Within HSE06-D3(BJ)//r²SCAN+rVV10 with a ωB97M-V cluster correction, the reaction GeCl2(g) → GeCl2* (addition to dangling bonds; the Ge atom bridges the two sites) at two bonded surface atoms (bare Si and bare Si) on Si(110) surface with its remaining dangling bonds terminated by H (1.25 nm² slab cell) (remark: not checked against measurements; one of the step's bonds has already formed) is found to have an adsorption energy before reaction (negative if bound) of -0.78 eV.
Within RPBE//r²SCAN+rVV10, the etch step (*O)Si(CH3)3 + HCl(g) → *OH + SiCl(CH3)3(g) (HCl breaking the last Si-O back bond) on α-cristobalite SiO2(101) with surface densities of 2.4 × 10^14 cm⁻² OSiMe3 and 2.4 × 10^14 cm⁻² OH (lateral cell area of 1.63 nm²) (remark: not checked against measurements) is found to have an adsorption energy before reaction (negative if bound) of 0.02 eV, a reaction energy (from the separated reactants to the separated products) of -1.22 eV, a reaction energy (from the separated reactants to the adsorbed products, before desorption) of -0.90 eV and a desorption energy of the gaseous product of -0.32 eV.